{"compound": "TlFeO3", "space_group": "P63/mmc", "method": "r2SCAN", "net spin moment [μ_B/atom]": 0.00}